Q: What does r²SCAN give for a Ge dangling bond backed by two Si and one Ge near the interface of SiO2 on relaxed Si0.75Ge0.25(001) (0.9 Å into the Si0.75Ge0.25 from interface 1, total charge +1, reaction: Ge-H + H in a bond of the channel → bare Ge + H2) (remark: one path at one site in one model; the same calculation in HSE06 missed its lab check)?
A: The initial-state energy relative to an isolated neutral dangling bond, gas-phase H2 and a hole at the valence-band maximum of Si0.75Ge0.25 is -0.32 eV, the transition state energy (ETS) with respect to the isolated neutral DB, gaseous H2 and a hole at the Si0.75Ge0.25 valence band edge is 0.67 eV and the final-state energy relative to the isolated neutral dangling bond, gas-phase H2 and a hole at the Si0.75Ge0.25 VBM is 0.41 eV.